crystal; system; functional; remark; ²⁷Al isotropic hyperfine coupling constant [MHz]; b(²⁷Al) = (A_∥ − A_iso)/2 [MHz]
AlN (aluminum nitride); Mg–vacancy defect pair (Mg_Al–V_N), charge -1, spin 1/2, about Cs symmetry, nucleus: Al with 3 N at 1.90 to 1.94 Å, 3.12 Å from the atom with the most spin, mean of 2 alike; DD-PBE0 on HSE06 geometries; the isotropic part lacks core polarization; 90.0; 11.7